r2SCAN+rVV10 run on clean Ge(001)-(2×1), reaction SnH4(g) → SnH3* + H* (dissociative adsorption) at the two atoms of one dimer (bare Ge and bare Ge), 2.56 nm² supercell (remark: this method missed its lab check on barriers; a barrierless path may exist) finished: activation energy from the adsorbed state = 0.16 eV, TS energy vs. separated reactants = -0.38 eV, reverse activation energy = 1.53 eV
HSE06-D3(BJ)//r2SCAN+rVV10 run on α-cristobalite SiO2(101) with a single-silanol density of 4.9 nm⁻², reaction O-SiH2(NHtBu)* + H2O2 → O-SiH(NHtBu)(OH)* + H2O (oxidant's insertion; following O-H* + SiH2(NHtBu)2 → O-SiH2(NHtBu)* + tBuNH2; the grafted Si is bonded to one O of the surface), cell area 1.63 nm² (remark: not checked against measurements) finished: activation energy from the adsorbed state = 1.62 eV, energy of the transition state with respect to the infinitely separated reactants = 0.88 eV, reverse energy barrier from the product state before desorption = 6.34 eV
r2SCAN+rVV10 run on Si(100)-(2×1) slab fully H-capped at the dimers, one H per dimer atom, etch step F2(g) → 2 F (together on a further Si), with the surface's Si-Si and Si-H parted, and Si-H formed (the first reaction of F2 near the Si-Si dimer bond of (*Si)2(*SiH)SiF), 1.18 nm² supercell (remark: this method missed its lab check on barriers; another bond may react more easily; the saddle may be that of another motion) finished: activation energy from the adsorbed state = 0.02 eV, ETS relative to the separated reactants = -0.12 eV, max_(i<j) (Ej − Ei) along the reaction path = 0.02 eV